DFT results

| formula | symmetry | theory | result |
|---|---|---|---|
| monoclinic silver bismuth sulfide Ag₅BiS₆ | C2/m | r²SCAN | Im ε_inter at ħω = 3 eV 5.6; Im ε_inter at ħω = 5 eV 5.9 |
| tetragonal cobalt indium tin telluride CoInSn₂Te | P4/mmm | r2SCAN+rVV10 | Im ε_inter at ħω = 0.5 eV 7.5; Im ε_inter at ħω = 0.75 eV 7.6; Im ε_inter at ħω = 1 eV 11; Im ε_inter at ħω = 1.25 eV 19; Im ε_inter at ħω = 1.5 eV 21; Im ε_inter at ħω = 2 eV 34 |
| Rb4Zn7As7 | Cmcm | r2SCAN+rVV10 | Im ε_inter at ħω = 0.5 eV 4.0; Im ε_inter at ħω = 0.75 eV 1.3; Im ε_inter at ħω = 1 eV 0.96; Im ε_inter at ħω = 1.25 eV 0.72; Im ε_inter at ħω = 1.5 eV 0.81; Im ε_inter at ħω = 2 eV 3.4 |
| NaCl-type InP | - | r²SCAN | Im ε_inter at ħω = 0.5 eV 4.1; Im ε_inter at ħω = 0.75 eV 0.99; Im ε_inter at ħω = 1 eV 0.34; Im ε_inter at ħω = 1.25 eV 0.13; Im ε_inter at ħω = 1.5 eV 0.12; Im ε_inter at ħω = 2 eV 6.8 |
| Ti2Co2Zn | P4/mbm | r²SCAN | Im ε_inter at ħω = 0.5 eV 93; Im ε_inter at ħω = 0.75 eV 44; Im ε_inter at ħω = 1 eV 28; Im ε_inter at ħω = 1.25 eV 28; Im ε_inter at ħω = 1.5 eV 25; Im ε_inter at ħω = 2 eV 26 |
| hexagonal tin vanadium selenide SnVSe₂ | P-6m2 | r²SCAN | Im ε_inter at ħω = 0.5 eV 39; Im ε_inter at ħω = 0.75 eV 16; Im ε_inter at ħω = 1 eV 17; Im ε_inter at ħω = 1.25 eV 14; Im ε_inter at ħω = 1.5 eV 13; Im ε_inter at ħω = 2 eV 12 |
| hexagonal Th₆CoTl₂ intermetallic | P-62m | r²SCAN | Im ε_inter at ħω = 0.5 eV 123; Im ε_inter at ħω = 0.75 eV 77; Im ε_inter at ħω = 1 eV 54; Im ε_inter at ħω = 1.25 eV 50; Im ε_inter at ħω = 1.5 eV 42; Im ε_inter at ħω = 2 eV 27 |
| monoclinic Ca₂Mg₃Pd₂ intermetallic | C2/m | r²SCAN | Im ε_inter at ħω = 3 eV 4.9; Im ε_inter at ħω = 5 eV 3.6 |